Calculated properties

Compound; System; Theory; Remark; P absorption energy E_abs referenced to gas-phase PH₃ − 3/2 H₂ (negative values are exothermic) [eV]; ΔE relative to on-surface P [eV]
subsurface P_i in MoSi₂(112) (tetragonal, Si termination); 1.2 phosphorus atoms per nm², in the most stable of the sites lying 2.15 to 4.3 Å under the surface; BEEF-vdW on rescaled rev-vdW-DF2 geometries; "the same calculation in rev-vdW-DF2 missed its lab check on pure metals; metastable, as a structure with a displaced host atom lies over 1 eV lower"; 4.93; 5.93